Calculated properties

Within DFT-r2SCAN, ZnSe (F-43m) with 6.25% of the Zn atoms replaced by Li (1.4×10²¹ cm⁻³) (non-SOC calculation, ordered array of neutral impurities, host at its undoped r2SCAN lattice constants) (remark: the same calculation in HSE06 missed its lab check) is found to have an increase in the optical gap ΔEg,opt (undoped host, rigid bands, equal hole density) of 0.428 eV, a rigid-band m*_opt of the dopant-free host at matched hole concentration of 0.717 m₀ and an unscreened plasma energy of the undoped host in the rigid-band approximation at the same hole concentration of 1.63 eV.